Calculated properties

crystal	system	method	remark	result
gaseous SiMeI2	name: diiodo(methyl)silicon	binary-encounter-Bethe (BEB) theory on Hartree-Fock orbitals with an ωB97M-V threshold	this method missed its lab check	σ_max (total electron-impact ionization) 16.5 Å²
gaseous CH3CHF	name: 1-fluoroethyl radical	binary-encounter-Bethe (BEB) theory on G0W0 levels//ωB97X-D3(BJ)	this method missed its lab check	σ_max (total electron-impact ionization) 6.46 Å²
gaseous SnMeBr2	name: dibromo(methyl)tin	binary-encounter-Bethe (BEB) theory on G0W0 levels//ωB97X-D3(BJ)	this method missed its lab check	σ_max (total electron-impact ionization) 16.3 Å²
gaseous BS	name: boron monosulfide	binary-encounter-Bethe (BEB) theory on Hartree-Fock orbitals with an ωB97M-V threshold	this method missed its lab check	σ_max (total electron-impact ionization) 5.46 Å²
gaseous V(OiPr)2	name: diisopropoxovanadium	binary-encounter-Bethe (BEB) theory on G0W0 levels//ωB97X-D3(BJ)	not checked against measurements	σ_max (total electron-impact ionization) 25.8 Å²; electron kinetic energy at the ionisation cross-section peak (E_peak) 78 eV
gaseous InMe(dmp)	name: (3-dimethylaminopropyl)(methyl)indium	binary-encounter-Bethe (BEB) theory on Hartree-Fock orbitals with an ωB97M-V threshold	this method missed its lab check	σ_max (total electron-impact ionization) 22.7 Å²
gaseous HfF4(OMe2)	name: (dimethyl ether)tetrafluorohafnium	binary-encounter-Bethe (BEB) theory on G0W0 levels//ωB97X-D3(BJ)	not checked against measurements	σ_max (total electron-impact ionization) 15.6 Å²; electron kinetic energy at the ionisation cross-section peak (E_peak) 100 eV
gaseous AlMe2(StBu)	name: (tert-butanethiolato)dimethylaluminium	binary-encounter-Bethe (BEB) theory on G0W0 levels//ωB97X-D3(BJ)	this method missed its lab check	σ_max (total electron-impact ionization) 25.8 Å²
gaseous Ir(MeCp)(C2H4)2	name: bis(ethylene)(methylcyclopentadienyl)iridium	binary-encounter-Bethe (BEB) theory on G0W0 levels//ωB97X-D3(BJ)	not checked against measurements	σ_max (total electron-impact ionization) 35.5 Å²; electron kinetic energy at the ionisation cross-section peak (E_peak) 69 eV
gaseous AsClBr2	name: dibromochloroarsine	binary-encounter-Bethe (BEB) theory on G0W0 levels//ωB97X-D3(BJ)	this method missed its lab check	σ_max (total electron-impact ionization) 15.8 Å²
gaseous ScH(OMe)2	name: hydridodimethoxoscandium	binary-encounter-Bethe (BEB) theory on G0W0 levels//ωB97X-D3(BJ)	not checked against measurements	σ_max (total electron-impact ionization) 14.2 Å²; electron kinetic energy at the ionisation cross-section peak (E_peak) 78 eV
gaseous MnCp(CO)2(PF3)	name: dicarbonyl(cyclopentadienyl)(trifluorophosphine)manganese	binary-encounter-Bethe (BEB) theory on G0W0 levels//ωB97X-D3(BJ)	not checked against measurements	σ_max (total electron-impact ionization) 27.1 Å²; electron kinetic energy at the ionisation cross-section peak (E_peak) 92 eV